rev-vdW-DF2 gives CHNH2 adsorbed on the (100) facet of NiAl with Al as the terminating layer a shortest C–Al bond length between adsorbate and surface of 2.01 Å, a shortest N–Al bond length between adsorbate and surface of 2.06 Å, a d(C–H) in the adsorbate of 1.10 Å, a d(C–N) in the adsorbate of 1.53 Å and a d(N–H) in the adsorbate of 1.03 Å.